Calculated properties

At the MACE-MPA-0+D3(BJ) (machine-learned potential) level, Ba2SrSi6N2O12 (P3, No. 143) shows a B0 of 77 GPa.

According to PBEsol, InGaAsBi (R3m, No. 160) has a B0 of 48 GPa.

At the PET-OMAD-S (machine-learned potential) level, ordered Cd0.25Mg0.5Zn0.25S0.75Se0.25 (Cm, No. 8) shows a B0 of 58 GPa.

According to SevenNet-0 (machine-learned potential), tialite (aluminum titanate) has a B0 of 179 GPa.

According to SevenNet-l3i5 (machine-learned potential), Ba3PbS2O10 (Cm, No. 8) has a B0 of 32 GPa.

At the PET-OMat-S+D3(BJ) (machine-learned potential) level, ScYN2 (C2) shows a B0 of 176 GPa.

According to PET-OMat-S (machine-learned potential), Li3Cl2Br (I4/mmm) has a B0 of 29 GPa.

According to PBE, HfCoNiSi2 (I-4m2, No. 119) has a B0 of 177 GPa.

According to PET-OMAD-S (machine-learned potential), Sn2Si3Ge (Cm, No. 8) has a B0 of 63 GPa.

According to PET-OMat-S (machine-learned potential), VMo3Co4Si4 (P-43m, No. 215) has a B0 of 191 GPa.

At the PBE level, GaAlSe3 (R32, No. 155) shows a B0 of 69 GPa.

At the PBEsol level, Ba2SrSi6 (C2/m, No. 12) shows a B0 of 57 GPa.

According to PBEsol, NaSc2AgO4 (C2/m, No. 12) has a B0 of 102 GPa.

According to MEAM (force field), L12 Ni3Pd has a B0 of 187 GPa.

According to PET-MAD-S 1.6 (machine-learned potential), WSiC2 (P3m1, No. 156) has a B0 of 235 GPa.

According to SevenNet-0 (machine-learned potential), ZrSiN2O (Cm, No. 8) has a B0 of 99 GPa.

At the MACE-MPA-0 (machine-learned potential) level, KH2OBr2Cl (Pc, No. 7) shows a B0 of 6 GPa.

According to PET-OMat-S (machine-learned potential), Pt3NiSi4 (Cm, No. 8) has a B0 of 170 GPa.

According to PET-OMAD-S+D3(BJ) (machine-learned potential), Mo3S5Se (Cm, No. 8) has a B0 of 78 GPa.

At the GFN1-xTB (tight binding) level, Be6Te5Se (Cm, No. 8) shows a B0 of 86 GPa.

At the r²SCAN+rVV10 level, In3Al3As2PBi3 (Cm, No. 8) shows a B0 of 53 GPa.

According to PET-MAD-S 1.6 (machine-learned potential), TaNbN (P31m) has a B0 of 229 GPa.

At the PBEsol level, In2CS (P3m1) shows a B0 of 75 GPa.

According to PBEsol, TeSe5 (C2, No. 5) has a B0 of 32 GPa.

According to MACE-MPA-0 (machine-learned potential), MgCdZnO3 (Cm) has a B0 of 102 GPa.

At the PET-OMat-S (machine-learned potential) level, Ta5WNb2C6 (Pm, No. 6) shows a B0 of 268 GPa.

At the PBE level, CsKTe3 (Cmc2_1, No. 36) shows a B0 of 11 GPa.

At the PET-MAD-S 1.6 (machine-learned potential) level, ordered Sc0.6Al0.4N (C2/m, No. 12) shows a B0 of 212 GPa.

At the PBEsol level, ordered InAl0.5Ga0.5S3 (R3, No. 146) shows a B0 of 85 GPa.

At the SevenNet-0 (machine-learned potential) level, ordered Ba4Hf0.5Zr0.5O6 (R-3, No. 148) shows a B0 of 76 GPa.

At the SevenNet-0 (machine-learned potential) level, MnNi3Ti2O8 (R-3m) shows a B0 of 149 GPa.

According to MACE-MPA-0 (machine-learned potential), K2BiAsSnS6 (P3, No. 143) has a B0 of 26 GPa.